## silicon (No. 11)
DFT (LDA) results
computed band gap: 0.18 eV
measured: Si (diamond structure, Fd-3m): band gap = 1.12 eV

## NbAu4, (0001) slab, about 12 Å thick ({111} on the underlying cubic axes)
PBEsol+SOC results
work function: 5.13 eV

## Ba4AgIn (No. 123), (101) facet, 7.9 Å film
SOGGA results
density of states within about 0.2 eV of the Fermi level: 1.108 states/eV per atom

## In2BP3 (I-4m2)
mTASK results
hole mass (harmonic mean over directions): 0.222 m_e

## Zr3Ti4NiSi8 (No. 6), neutral vacancy on the Si sublattice (site 1 of 8), 32-atom cell
DFT-PBEsol results
density of states within about 0.4 eV of the Fermi level: 0.617 states/eV per atom

## Ti3Pd5 (No. 123), Cd on the Pd site (next to 5 Pd and 5 Ti), 10% Cd
DFT-HSE06 results
density of states within about 0.4 eV of the Fermi level: 0.459 states/eV per atom

## MgZrGa2 (P4/mmm)
DFT-r2SCAN results
lattice constant a: 4.222 Å
lattice constant c: 4.001 Å

## lanthanum lutetium oxide (No. 12)
MACE-MPA-0 (machine-learned potential) results
shear modulus (Hill average): 34.26 GPa
Young's modulus (Hill average): 93.77 GPa
highest zone-centre vibration of the computed cell: 532.4 cm⁻¹
Poisson's ratio (Hill average): 0.368
longitudinal speed of sound in a polycrystal: 4.501 km/s
transverse speed of sound in a polycrystal: 2.054 km/s